Calculated properties

H abstraction from adsorbed cyclo[C(CHCH2)CHCHCHCH] giving adsorbed cyclo[C(CCH2)CHCHCHCH] and adsorbed H on Ru/Si-terminated CsCl-type RuSi(110)
functional: r2SCAN+rVV10//rev-vdW-DF2
remark: not checked against measurements
ΔE_rxn (species adsorbed separately): 0.32 eV